rev-vdW-DF2 predicts that cyclo-C(CH3)CH2CH2CH2CH2_ads at the Rh(111) surface (remark: some starts fell apart, so it may be short-lived) has a shortest C–Rh bond length between adsorbate and surface of 2.15 angstrom and a length of the longest C-C bond within the adsorbed species of 1.54 angstrom.